When a MgPdZn(131) slab (Cmcm) is calculated with DFT-r2SCAN, the specific surface energy is 1.13 J m-2. When an ordered Hf0.5Ti0.5N(110) slab (P4/mmm) is calculated with r2SCAN+rVV10, the work function φ is 2.38 eV.